First-principles data

r2SCAN + SOC predicts that hole carriers in GaP has a peak relaxation-time-normalized power factor at 300 K of 15 ×10¹⁰ W/(m K² s), a peak relaxation-time-normalized power factor at 600 K of 43 ×10¹⁰ W/(m K² s) and a peak relaxation-time-normalized power factor at 900 K of 77 ×10¹⁰ W/(m K² s).